Simulation summary

| compound | symmetry | method | density ρ [g/cc] | energy above the lowest-energy combination of other phases [meV per atom] | cohesive energy (E<sub>coh</sub>) [eV atom⁻¹] | density of states at the Fermi level [per eV per atom] |
|---|---|---|---|---|---|---|
| Au1 Pd1 Th4 | #97 | r²SCAN | 12.52 | -1 | 5.70 | 1.01 |